DFT results

Within PBEsol, trigonal Hg2Be2SSe3 (space group P3m1) (remark: without LO-TO splitting) is found to have a highest zone-center phonon of 597 cm-1.
Within rVV10, tetragonal BaGaAlSe4 (space group P4/nbm) ((001) biaxial strain, ε = +1.5%) (remark: without LO-TO splitting) is found to have a highest zone-center phonon of 368 cm-1.
orthorhombic Li5NBr2 (space group Immm) ([010]–[100] shear strain: +1.12%) was studied in r2SCAN (remark: without LO-TO splitting), where its highest zone-center phonon equals 654 cm-1.
Within PBEsol, MgB2O4 (space group C2/c) (remark: without LO-TO splitting) is found to have a highest zone-center phonon of 1131 cm-1.